Calculated properties

r2SCAN+rVV10 gives BaAg₂SiSe₂S₂ (C2) a VB1–VB2 splitting of 1.41 eV.

r2SCAN meta-GGA predicts that Rb2SrZn2O4 (C2/m) has a VB1–VB2 splitting of 0.02 eV.

r2SCAN+rVV10 predicts that CsCaYBr₆ (P-31c) has a VB1–VB2 splitting of 0.00 eV.

r2SCAN+rVV10 gives RaSrBiAt (R3m) a VB1–VB2 splitting of 0.00 eV.

r2SCAN meta-GGA gives BaBiO₂Cl (Cmcm) a VB1–VB2 splitting of 0.41 eV.

r2SCAN+rVV10 gives HgCdIn2I4 (C2/m) a VB1–VB2 splitting of 0.97 eV.

r2SCAN+rVV10 gives Ba₃SrTe₄ (Cmmm) a VB1–VB2 splitting of 0.00 eV.

r2SCAN+rVV10 predicts that FrBiPo2 (R-3m) has a VB1–VB2 splitting of 0.00 eV.